DFT results

beta-silver aluminate, external pressure of 8 GPa by optB88-vdW => enthalpy relative to the I4mm phase -740.9 meV per atom